Simulation summary

O interstitial near the amorphous HfO₂/amorphous Al₂O₃ interface, 0.1 Å into the amorphous Al2O3 from interface 2, bonded to 1 Al + 2 Hf + 1 O at charge 0, bonded to 1 Al + 2 Hf at charge -2 | DFT (r2SCAN) (remark: one site in one model; not converged with the cell's size; the same calculation in HSE06 missed its lab check) | (0/-2) charge transition level above the a-HfO₂ VBM 0.90 eV
substitutional N on an O site near the amorphous HfO₂/amorphous SiO₂ interface, 1.3 Å into the amorphous HfO2 from interface 1, at a site bonded to 3 Hf | DFT (r2SCAN) (remark: one site in one model; a metastable level in HSE06; a nearby site is lower; a lower state of another sort isn't counted; includes a wider rearrangement of the stack; not converged with the cell's size; an unsure charge correction; the same calculation in HSE06 missed its lab check) | (+5/+4) charge transition level above the a-HfO₂ VBM 1.24 eV | (+4/+3) charge transition level above the a-HfO₂ VBM 0.73 eV